{"compound": "amorphous InGaZnO4 generated with a cooling rate of 3 K/ps", "system": "O atom (bonded to 3 In; 3.06 Å from the defect) at interstitial H (charge -1; as H on metal; nearest metals In at 1.9 Å, Zn at 1.9 Å, Zn at 2.5 Å, In at 3.2 Å and In at 3.3 Å)", "method": "r2SCAN meta-GGA", "remark": "such values missed their lab check; a learned potential made the glass; usually not the lowest form at this charge; includes a lasting rearrangement of the glass", "C_Q (e²qQ/h) of ¹⁷O [MHz]": 5.94, "asymmetry parameter η of the electric field gradient tensor": 0.48}